{"formula": "TiTa2Si3C6", "sg": "P3m1, no. 156", "xc": "GGA-PBEsol", "remark": "doubtful: the average over energy may be far from the value at the Fermi level itself, and can even change the other way", "density of states within about 0.4 eV of the Fermi level [states/eV per atom]": 0.310}